First-principles data

Ag2HgSiTe4 [I-42m], holes by r2SCAN with spin–orbit coupling (remark: The undoped crystal's own electrons and holes change the coefficient by 10 μV/K or more up to 10¹⁸ per cm³ at 300 K, up to 10¹⁹ at 600 K and up to 10²⁰ at 900 K, and the second set's often at heavier doping and lower temperature too. Those values, of which some even have their sign reversed, hang on the gap, and on giving electrons and holes the same relaxation time. r2SCAN usually makes a gap too narrow. HSE06 gives these bands a gap of 0.48 eV) => Seebeck coefficient at 600 K and a carrier concentration of 1e+18 cm⁻³ -105 μV K⁻¹, Seebeck coefficient at 600 K and a carrier concentration of 1e+19 cm⁻³ 157 μV K⁻¹, Seebeck coefficient at 600 K and a carrier concentration of 1e+20 cm⁻³ 184 μV K⁻¹, Seebeck coefficient at 600 K and a carrier concentration of 1e+21 cm⁻³ 88 μV K⁻¹
SbSiTe3 [R-3], holes by r2SCAN with spin–orbit coupling (remark: The undoped crystal's own electrons and holes change the coefficient by 10 μV/K or more up to 10¹⁸ per cm³ at 600 K and up to 10¹⁹ at 900 K, and the second set's often at heavier doping and lower temperature too. Those values hang on the gap, and on giving electrons and holes the same relaxation time. r2SCAN usually makes a gap too narrow. HSE06 gives these bands a gap of 0.66 eV) => Seebeck coefficient at 600 K and a carrier concentration of 1e+18 cm⁻³ 512 μV K⁻¹, Seebeck coefficient at 600 K and a carrier concentration of 1e+19 cm⁻³ 375 μV K⁻¹, Seebeck coefficient at 600 K and a carrier concentration of 1e+20 cm⁻³ 192 μV K⁻¹, Seebeck coefficient at 600 K and a carrier concentration of 1e+21 cm⁻³ 62 μV K⁻¹